Calculated properties

crystal  symmetry  case  method  remark  result
GeO6Pb2Zr  I4mm  N substitutional on O (site 3 of 3), 16.7% N  PBEsol  doubtful: the moment doesn't fit the electron count, so bands are partly filled on this k-mesh  net spin magnetisation per cell 0.667 μB; highest spin moment of any atom 0.196 μB
ScSe  -  (110) film, about 12 Å thick  PBEsol  -  workfunction 3.0 eV